Computed values

Calculations on tetragonal ordered Mg0.5Zn0.5Te (space group No. 115) (+2% equibiaxial strain in (001)) with DFT (PBEsol) yield a static dielectric constant ε0 of 9.8.

With DFT (PBE), we obtain for monoclinic Cd2HgZn2S5 (space group No. 8) a shortest bond length from Zn to its first coordination sphere of 2.353 Å and a d_max from Zn to its first coordination shell of 2.400 Å.

With DFT (PBE), we obtain for monoclinic Ga3AlP2As2 (space group No. 6) (ε_biax = +1.6% in the (001) plane, all other strains zero) a computed band gap Eg of 0.90 eV.

With LAK, we obtain for rhombohedral ordered In0.2Ga0.8As (space group No. 160) an electron band mass of 0.08 m_0.

With DFT (PBE), we obtain for orthorhombic Ba2Ge (space group No. 62) a d_max from Ba to its first coordination shell of 3.649 Å.

With PET-OMat-S (machine-learned potential), we obtain for hexagonal TaNbTiN3 (space group No. 189) a B0 of 265 GPa.

With AM05, we obtain for orthorhombic CoNi4Si10 (space group No. 71) (remark: doubtful: it includes the strain energy of another functional's geometry) a formation energy per atom of -0.52 eV/atom.

With hybrid DFT (HSE06), we obtain for InAlBi2 (space group P-4m2) (+2.4% biaxial strain in the (001) plane, other dimensions held) a computed band gap Eg of 0.00 eV.

Calculations on InTe2 (space group P-3m1) (-2% biaxial strain in the (001) plane) with DFT (PBE) yield a lattice parameter a of 4.295 Å, a c of 5.685 Å, a density of 6.765 g/cm^3, an average nearest-neighbor distance ⟨dNN⟩ of 3.002 Å, a shortest bond length from In to its first coordination sphere of 3.002 Å and a d_max from In to its first coordination shell of 3.003 Å.

Calculations on RbCdI3 (space group P63mc) with HSE06@PBE yield a computed band gap Eg of 2.76 eV.

Calculations on CaSc2NbO6 (space group R32) (at 6 GPa) with DFT (PBE) yield a volumetric strain of -4.898 %.

Calculations on tetragonal HfSiO4 (space group No. 115) with DFT (PBE) yield a lowest zone-center optical phonon frequency (negative if imaginary) of -44.45 cm⁻¹.

Calculations on hexagonal Sc5FeSb3 (space group No. 193) with DFT (PBE) (remark: doubtful) yield a magnetization M of 0.13 μB/atom.

Calculations on trigonal TiMo3Fe8 (space group No. 156) (-1.5% [0001] uniaxial strain) with DFT (LDA) yield a N(E) within ~0.4 eV of EF of 1.356 states/eV per atom, an E_strain of 2.923 meV per atom and a uniaxial stress (+ tensile, − compressive) of -5.941 GPa.

Calculations on ScGa3O6 (space group Cm) with DFT (PBEsol) yield a shortest bond length from Sc to its first coordination sphere of 1.974 Å and a d_max from Sc to its first coordination shell of 2.325 Å.

With DFT (PBE), we obtain for a sheet of MoS2 (-2.4% equibiaxial in-plane strain) a conduction band minimum below the vacuum level of 4.04 eV.